{"formula": "Al2O3", "sg": "R-3c", "case": "decohesion at a (01-12) layer of calcium atoms substituting for aluminum, corundum-type structure, 2.05 Ca per nm² or 1 per 2 primitive cells of the plane, neutral cell, cut between atomic planes 1.35 Å apart, with O outermost on both sides", "xc": "r²SCAN+rVV10 on r²SCAN geometries", "remark": "not checked against measurements", "change in the rigid work of separation per Ca atom (from the pure crystal's) [eV]": -1.26, "peak traction (in rigid separation, estimated at r2SCAN's peak opening) [GPa]": 40.8, "relative change in the peak traction (from the pure crystal's, estimated at r2SCAN's peak opening) [%]": -8.2}